Simulation summary

With DFT-LDA, we obtain for Si substituting for Al in AlSn$_3$Zr$_5$ (P6$_3$/mcm, no. 193) (1 out of 4) a N(E) within ~0.4 eV of E$_F$ of 0.666 states/eV per atom. With DFT-LDA, we obtain for a neutral Bi-on-Ni antisite (site 3 of 3) in Y4Ni3Bi8 (P-4m2) (30-atom cell) (remark: doubtful) a N(E) within ~0.4 eV of E$_F$ of 0.516 states/eV per atom. With r2SCAN meta-GGA, we obtain for Cu$_2$HgSe$_3$SnTe (Cm, no. 8) a N(E) within ~0.4 eV of E$_F$ of 0.137 states/eV per atom. Calculations on B$_2$GeTa$_5$ (I4/mcm, no. 140) with HSE06 hybrid DFT yield a N(E) within ~0.4 eV of E$_F$ of 0.258 states/eV per atom.